Calculated properties

Q: What does RPBE give for N diffusion along the Σ7 (321)[-111] symmetric tilt grain boundary in bcc Ta (remark: the same calculation in r2SCAN missed its lab check)?
A: The ΔE for moving the solute from its most stable bulk Ta site to the segregation site (negative = downhill) is -0.32 eV.